At the PET-MAD-S 1.6 (machine-learned potential) level, LiLuCl$_4$ (space group I4$_1$/a, #88) shows a B$_0$ of 42 GPa.